DFT results

formula	space group	functional	average volume per atom [Å^3/atom]
MnFeCo6Ga4	#139	DFT (PBEsol)	11